Q: What does PBEsol ΔSCF on r²SCAN+rVV10 geometries give for a Si atom (bonded to 3 C and N) of intact adsorbed SiMe3(NMe2) on bare Si(100) slab with p(2×2) dimer buckling (adsorbate coverage of 0.85 per nm²) (remark: its lab check passed, but had no case like this)?
A: The Si 2p3/2 BE (vs. E_vac of the adsorbate-free surface, one-point calibration to experiment) is 106.59 eV and the E_B(Si 2p3/2) − E_B(substrate Si 2p3/2) is 2.25 eV.

Task: estimate the RPBE ΔSCF on r²SCAN+rVV10 geometries result for a surface Si atom (bonded to 3 Co and Si, and to O of the adsorbate; level with the adsorbate-free surface's top heavy atom) beside reacted H2O2 (split into OH (on Si) and OH (on Co and Si)) on (111)-oriented CoSi₂ with a bare surface ending in the atomic planes Si, Co, Si (adsorbate coverage of 0.91 per nm²) (remark: its lab check passed, but had no case like this; other products may be lower).
Answer: Si 2p3/2 BE (vs. E_F, one-point calibration to experiment) 99.67 eV and E_B(Si 2p3/2) − E_B(substrate Si 2p3/2) 0.17 eV

Task: estimate the r²SCAN ΔSCF on r²SCAN+rVV10 geometries result for a surface Si atom (bonded to 4 O, and to N of the adsorbate; 1.5 Å below the adsorbate-free surface's top heavy atom) beside intact adsorbed trisilylamine on dehydrated a-SiO₂ (strained, exposed Si sites, 1.4 free OH nm⁻²) (adsorbate coverage of 0.69 per nm²) (remark: its lab check passed, but had no case like this; one small patch, and a learned potential made the glass; the surface is metastable, as it has a lower form; at best metastable, as a reacted form is lower).
Answer: Si 2p3/2 BE (vs. E_vac of the adsorbate-free surface, one-point calibration to experiment) 109.27 eV, E_B(Si 2p3/2) − E_B(substrate Si 2p3/2) 0.46 eV, ΔBE_initial(Si 2p3/2) vs. substrate peak 0.89 eV and final-state contribution to the Si 2p3/2 core-level shift relative to the substrate peak -0.43 eV

Q: What does RPBE ΔSCF on r²SCAN+rVV10 geometries give for a surface Si atom (bonded to 4 Ni and Si, and to N of the adsorbate; 0.2 Å above the adsorbate-free surface's top heavy atom; one of 2 alike) beside reacted N2H4 (split into 2 × NH2 (on Si)) on clean NiSi(010) (Pnma setting, b the shortest axis) (adsorbate coverage of 0.89 per nm²) (remark: its lab check passed, but had no case like this; the thin slab distorts; the surface is metastable, as it has a lower form; other products may be lower)?
A: The Si 2p3/2 BE (vs. E_F, one-point calibration to experiment) is 99.65 eV and the E_B(Si 2p3/2) − E_B(substrate Si 2p3/2) is -0.03 eV.